Simulation summary

DFT-PBEsol predicts that the (211) surface of AlNb6Sb (Pm-3) has a surface energy per unit area of 2.15 J/m².
DFT-r2SCAN predicts that the (110) surface of Cd2SeS (P-4m2) has a surface energy per unit area of 0.53 J/m².
r2SCAN+rVV10 gives the (11-2) surface of C5H8ON2F4 (C2/c) a surface energy per unit area of 0.16 J/m².
r2SCAN+U gives the (001) surface of CuLa3O6 (P2/m) a surface energy per unit area of 1.00 J/m².